Calculated properties

| Compound | Symmetry | Functional | Remark | Result |
|---|---|---|---|---|
| MgTiRhGa | F4̄3m | mTASK | - | directionally averaged hole effective mass (harmonic mean) 0.802 m₀ |
| CaAl2As2 | R-3m | r2SCAN | - | directionally averaged hole effective mass (harmonic mean) 0.196 m₀ |
| AgAlGeSeS₃ | P1 | HSE06 | doubtful | directionally averaged hole effective mass (harmonic mean) 1.313 m₀ |
| NiCN2 | R-3m | HSE06 | - | directionally averaged hole effective mass (harmonic mean) 0.653 m₀; maximum atom-resolved spin moment 1.658 Bohr magnetons |
| CsLuSeTe | R3m | LDA | - | directionally averaged hole effective mass (harmonic mean) 0.322 m₀ |
| Au₃TaSe₂Te₂ | Cmm2 | PBEsol | - | directionally averaged hole effective mass (harmonic mean) 0.297 m₀; polycrystalline shear modulus in the Voigt-Reuss-Hill approximation 17.85 GPa; aggregate Young's modulus Y (VRH) 45.48 GPa; Poisson's ratio (Hill) 0.274; longitudinal sound velocity v_l (polycrystalline) 2.570 km/s |
| half-Heusler TaCoSn | - | r2SCAN | - | directionally averaged hole effective mass (harmonic mean) 1.196 m₀; polycrystalline shear modulus in the Voigt-Reuss-Hill approximation 94.81 GPa; aggregate Young's modulus Y (VRH) 242.1 GPa; c11 334.9 GPa; c12 103.7 GPa |
| NaSr₂NSe | P4/mmm | r2SCAN | - | directionally averaged hole effective mass (harmonic mean) 0.350 m₀; median photon energy hν for optical transitions 4.651 eV |
| Rb₂TeF₄Br₂ | I4/mmm | r2SCAN | - | directionally averaged hole effective mass (harmonic mean) 0.718 m₀ |
| ordered KAuI₁.₅Cl₀.₅ | Cm | HSE06 | - | directionally averaged hole effective mass (harmonic mean) 1.380 m₀ |
| Hf₂N₂S | I4/mmm | PBEsol | - | directionally averaged hole effective mass (harmonic mean) 0.649 m₀; polycrystalline shear modulus in the Voigt-Reuss-Hill approximation 30.60 GPa; aggregate Young's modulus Y (VRH) 85.32 GPa; c11 171.8 GPa; c12 109.8 GPa |
| ZrGe₅N₈ | R3̄m | PBEsol | - | directionally averaged hole effective mass (harmonic mean) 0.394 m₀; polycrystalline shear modulus in the Voigt-Reuss-Hill approximation 130.0 GPa; aggregate Young's modulus Y (VRH) 323.3 GPa; c11 421.5 GPa; c12 127.2 GPa |
| RaCd₂P₂ | P3̄m1 | MGGAC | - | directionally averaged hole effective mass (harmonic mean) 0.260 m₀ |
| Sc2In2Al3N7 | R3m | r²SCAN+D3(BJ)-ATM | - | directionally averaged hole effective mass (harmonic mean) 0.646 m₀ |
| Ca₂ScO₃Cl | P4/nmm | r2SCAN | - | directionally averaged hole effective mass (harmonic mean) 1.572 m₀ |
| RbMg4Bi3 | P4/mmm | r²SCAN+D4 | - | directionally averaged hole effective mass (harmonic mean) 0.467 m₀ |
| HfRhBi | F4̄3m | mTASK | - | directionally averaged hole effective mass (harmonic mean) 0.181 m₀ |
| ordered Zn₀.₅Hg₁.₅WO₄ | P1 | r2SCAN | - | directionally averaged hole effective mass (harmonic mean) 0.740 m₀; maximum phonon frequency at Γ (simulation cell) 927.1 cm-1; formation energy referenced to the C2/c phases of Zn₂WO₄ and Hg₂WO₄ -48.05 meV per atom |
| ordered Mg₀.₂₅Cd₀.₂₅Zn₀.₅S | P4̄2m | mBEEF | - | directionally averaged hole effective mass (harmonic mean) 0.522 m₀ |
| Ba3Ti2O7 | I4/mmm | PBEsol | doubtful | directionally averaged hole effective mass (harmonic mean) 1.226 m₀ |
| AlNbO₄ | F4̄3m | BLYP | doubtful | directionally averaged hole effective mass (harmonic mean) 2.312 m₀ |
| ordered CsZnAs₀.₂₅P₀.₇₅ | Imm2 | PBEsol | - | directionally averaged hole effective mass (harmonic mean) 0.168 m₀; polycrystalline shear modulus in the Voigt-Reuss-Hill approximation 25.04 GPa; aggregate Young's modulus Y (VRH) 61.31 GPa; maximum phonon frequency at Γ (simulation cell) 331.7 cm-1; formation energy referenced to the P63/mmc phases of CsZnP and CsZnAs 2.762 meV per atom; Poisson's ratio (Hill) 0.224 |
| Al₂BiSbO₈ | Cmmm | mBJ | - | directionally averaged hole effective mass (harmonic mean) 1.786 m₀ |
| KCaP | P4/nmm | r2SCAN | doubtful | directionally averaged hole effective mass (harmonic mean) 0.748 m₀ |
| Ca₂InO₃Cl | P4/nmm | vdW-DF-C09 | - | directionally averaged hole effective mass (harmonic mean) 0.881 m₀ |
| KClF2 | C2/m | PBEsol | doubtful | directionally averaged hole effective mass (harmonic mean) 3.367 m₀ |
| PbLa₂TiO₆ | P2₁/c | PBEsol | - | directionally averaged hole effective mass (harmonic mean) 0.839 m₀ |
| GaTaO₄ | C2/m | LDA | - | directionally averaged hole effective mass (harmonic mean) 2.808 m₀ |
| Sr3SSe2 | P-3m1 | GLLB-SC | - | directionally averaged hole effective mass (harmonic mean) 0.594 m₀ |
| Y₂Sc₃N₅ | R3m | optPBE-vdW | doubtful | directionally averaged hole effective mass (harmonic mean) 1.821 m₀ |
| MgSnS₂ | P3m1 | WC | - | directionally averaged hole effective mass (harmonic mean) 0.725 m₀ |
| CrFeF6 | R-3 | r2SCAN | not the ground state | directionally averaged hole effective mass (harmonic mean) 4.995 m₀; maximum phonon frequency at Γ (simulation cell) 640.9 cm-1; maximum atom-resolved spin moment 4.191 Bohr magnetons; formation energy referenced to the R3̄c phases of CrF₃ and FeF₃ -7.453 meV per atom |